Computed values

At the r²SCAN+rVV10 level, polar orthorhombic (Pca21) ZrO2 with N on 3.12% of the anion sites and H on 3.12% of the anion sites (Zr$_{32}$O$_{60}$N$_{2}$H$_{2}$ supercell, cell shape and volume relaxed to zero stress) shows an average dynamical charge of Zr, Born (transverse) of 5.34 e, an average dynamical charge of O, Born (transverse) of -2.70 e, an average dynamical charge of N, Born (transverse) of -3.35 e and an average dynamical charge of H, Born (transverse) of -1.01 e.